Simulation summary

transition-state theory on ωB97M-V//r2SCAN+rVV10 predicts that methylsilane adsorbed on dehydrated a-SiO₂ (1.4 free OH nm⁻², strained and exposed Si) (surface cell area 1.45 nm², p = 10 Pa) (remark: not checked against measurements; one patch of a glass that a learned potential made; the slab has a lower form) has a log₁₀ of the equilibrium fractional surface coverage of the undissociated molecule at 250 °C, reactions excluded of -7.2. transition-state theory on r2SCAN+rVV10 gives tricarbonyl(2,3-dimethylbutadiene)ruthenium adsorbed on bare Ru(0001) (1.01 nm² cell, gas at 10 Pa) a log₁₀ of the equilibrium fractional surface coverage of the undissociated molecule at 250 °C, reactions excluded of 0.0.